DFT results

1. Cu3Nb2O8 [P-1, triclinic], Cr on the Cu site (Cr_Cu) (site 1 of 2), 1 in 6: r2SCAN (remark: not the ground state) lattice constant a 5.196 Å, lattice constant b 5.611 Å, lattice constant c 5.884 Å, mean distance from the doped site to its 4 nearest neighbours 1.955 Å, change in volume per atom -3.236 %
2. SrYZn2Ga2 [P-3m1]: r2SCAN lattice constant a 4.463 Å, lattice constant c 7.767 Å
3. La2Sc [R32, rhombohedral]: r2SCAN lattice constant a 6.343 Å, lattice constant c 16.97 Å, density 5.439 g/cm³, mean distance to the nearest neighbour 3.416 Å, shortest distance between two atoms 3.299 Å
4. CsPO2H2 [Pnma, orthorhombic], N on the P site (N_P), 1 in 8: HSE06 lattice constant a 8.662 Å, lattice constant b 6.630 Å, lattice constant c 8.122 Å, mean distance from the doped site to its 4 nearest neighbours 1.193 Å, change in volume per atom -1.067 %
5. Co10NiCu [P3m1], Ru substituting for Co (site 2 of 10), 3.33% Ru: PBEsol lattice constant a 2.465 Å, lattice constant c 24.04 Å, mean distance from the doped site to its 12 nearest neighbours 2.476 Å, change in volume per atom 0.897 %
6. Ba2NaLiTe2F2 [P-4m2]: HSE06 lattice constant a 4.574 Å, lattice constant c 10.07 Å, density 4.709 g/cm³, mean distance to the nearest neighbour 2.816 Å, mean distance from Na to its 8 nearest neighbours 3.094 Å
7. indium(II) oxide [I4/mmm, tetragonal], Pb on the In site (Pb_In), 10% Pb: r2SCAN lattice constant a 3.939 Å, lattice constant c 9.736 Å, mean distance from the doped site to its 4 nearest neighbours 2.308 Å, change in volume per atom 3.681 %
8. Hf2NiGeSi [C2/m, monoclinic]: r2SCAN lattice constant a 9.718 Å, lattice constant b 3.875 Å, lattice constant c 9.504 Å, density 10.85 g/cm³, mean distance to the nearest neighbour 2.465 Å, β of the conventional cell 118.0 °